BaMnZnF6 (P312); PBEsol; net moment: 0.56 μB per atom
zirconium tin sulfide (ZrSnS4) (P3m1), m/n superlattice, m = 1, n = 1; rev-vdW-DF2; calculated band gap: 0.93 eV